Nb2O5 in Cmmm, orthorhombic, -2.4% axial strain in the [100] direction by SevenNet-l3i5 (machine-learned potential) -> energy relative to the unstrained cell 4.686 meV/atom, uniaxial stress, positive in tension -4.226 GPa
In2PAs in Cm, -1% uniaxial strain along [100] by GFN1-xTB (tight binding) -> energy relative to the unstrained cell 0.454 meV/atom, uniaxial stress, positive in tension -0.540 GPa
NbTaAg2O6 in R3, rhombohedral, ε_biax = +2% in the (11-20) plane, all other strains zero by DFT (PBE) -> energy relative to the unstrained cell 7.978 meV/atom, mean in-plane stress, positive in tension 5.145 GPa
GeTa2C2Sn in P3m1, trigonal, (0001) plane strained biaxially by +1% by MACE-MPA-0 (machine-learned potential) -> energy relative to the unstrained cell 1.793 meV/atom, mean in-plane stress, positive in tension 1.697 GPa
HgPbSeTe in P6_3mc, hexagonal, (0001) plane strained biaxially by +0.8% by PET-OMAD-S+D3(BJ) (machine-learned potential) -> energy relative to the unstrained cell 0.701 meV/atom, mean in-plane stress, positive in tension 0.435 GPa
HfMoN2 in P-3m1, +1% biaxial strain in the (0001) plane by PET-OMat-S (machine-learned potential) -> energy relative to the unstrained cell 2.165 meV/atom, mean in-plane stress, positive in tension 3.197 GPa
ZrTaSi2 in R-3m, rhombohedral, ε_biax = +2% in the (0001) plane, all other strains zero by WC (remark: doubtful: it includes the strain energy of another functional's geometry) -> energy relative to the unstrained cell 10.59 meV/atom
Co6WTa in P4/mmm, tetragonal, (001) plane strained biaxially by +0.8% by CHGNet 0.3.0 (machine-learned potential) -> energy relative to the unstrained cell 0.782 meV/atom, mean in-plane stress, positive in tension 1.201 GPa
Fe6PtPd5 in P4/mmm, -0.8% uniaxial strain along [100] by MACE-MPA-0 (machine-learned potential) -> energy relative to the unstrained cell 0.668 meV/atom, uniaxial stress, positive in tension -1.920 GPa
CoK2I4 in P2_1/m, monoclinic, (001) plane strained biaxially by +0.8% by SevenNet-l3i5 (machine-learned potential) -> energy relative to the unstrained cell 0.184 meV/atom, mean in-plane stress, positive in tension 0.085 GPa
Cu2ZnSnS4 in I-42m, -3% uniaxial strain along [001] by DFT (PBE) -> energy relative to the unstrained cell 2.907 meV/atom, uniaxial stress, positive in tension -1.432 GPa
Cu6Na3K3As4 in Cm, monoclinic, (001) plane strained biaxially by -0.75% by PET-OMat-S (machine-learned potential) -> energy relative to the unstrained cell 0.210 meV/atom, mean in-plane stress, positive in tension -0.189 GPa